First-principles data

Crystal & Symmetry & Functional & Total magnetic moment per atom [μ_B/atom] \\
\hline
NTeTh & I4/mmm, No. 139 & r²SCAN+rVV10 & 0.00 \\
B2CaHfO6 & R-3, No. 148 & DFT-r2SCAN & 0.00 \\